Simulation summary

At the HSE06 level, orthorhombic Ca3AsP [Ibca] shows a calculated minimum direct energy gap of 2.34 eV.

At the r2SCAN+U level, a (120) slab of orthorhombic titanium vanadium oxide (TiV2O4) [Imma] shows a surface energy σ of 1.4 J m⁻².

At the r²SCAN level, Zn2BeWN4 [I-4] shows a ΔHf of -0.6 eV/atom.

At the r2SCAN+rVV10 level, Mo3N4 [C2/m] shows a ΔHf of -0.6 eV/atom.

According to r²SCAN, cubic Ni-Pd compound Ni3Pd5 [Im-3m] has a site magnetic moment (max.) of 1.04 μ_B, a spontaneous magnetization of 0.46 T, an unsigned degree of spin polarisation at EF of 78 % and an energy of the lowest non-ferromagnetic order relative to the ferromagnetic state of 7 meV per magnetic atom.

According to r2SCAN+U, triclinic molybdenum oxide (Mo2O5) [P-1] has a site magnetic moment (max.) of 1.50 μ_B, a spontaneous magnetization of 0.00 T and an energy of the lowest non-ferromagnetic order relative to the ferromagnetic state of -9.3 meV per magnetic atom.

At the r2SCAN+rVV10 level, tetragonal Mn-Rh-Pt compound Mn4Rh3Pt [I4/mmm] shows a density ρ of 10.88 g/cc, an energy relative to competing phases of 12 meV atom⁻¹, an E_coh per atom of 5.16 eV/atom and a DOS(EF) of 1.02 per eV per atom.

At the HSE06 level, K2SnI6 [I4/m] shows a calculated minimum direct energy gap of 1.45 eV and a bandgap calculated with spin–orbit coupling (SOC) of 1.20 eV.

At the r2SCAN+U level, monoclinic nickel scandium oxide (NiSc2O5) [C2/c] shows a calculated band gap Eg of 1.6 eV.

According to r2SCAN+rVV10, the orthorhombic Rb3SbTe4 (021) surface [Pnma] has a surface energy σ of 0.3 J m⁻².

According to r2SCAN+U, rhombohedral Ni2MnGeO6 [R-3] has an atomic volume of 10 A^3/atom.

At the derived from VASP (r2SCAN) and from the RPA on formation and cohesion (on r2SCAN's orbitals) level, monoclinic scandium tin oxide (Sc4SnO) [C2/c] shows a formation energy difference (RPA − DFT) of 0.02 eV/atom.

At the r²SCAN level, monoclinic Y5C3P [C2/m] shows an atomic volume of 19 A^3/atom.

At the r2SCAN+U level, monoclinic magnesium vanadium oxide (Mg3V2O5) [P2_1/m] shows an atomic volume of 10 A^3/atom.

At the PBEsol level, orthorhombic cobalt nickel palladium arsenide (Co2Ni2PdAs) [Cmcm] shows an atomic volume of 12 A^3/atom.

According to r²SCAN, Mn4ZnGa [P3m1] (remark: the magnetic order is undecided) has a site magnetic moment (max.) of 3.76 μ_B, a spontaneous magnetization of 0.98 T, an unsigned degree of spin polarisation at EF of 28 % and an energy of the lowest non-ferromagnetic order relative to the ferromagnetic state of -58 meV per magnetic atom.